{"compound": "rhombohedral ordered In0.75Ga0.25Te(11-20)", "space_group": "R-3m, #166", "system": "t_film = 6.4 Å", "method": "DFT-PBEsol", "E_vac − E_F [eV]": 4.32}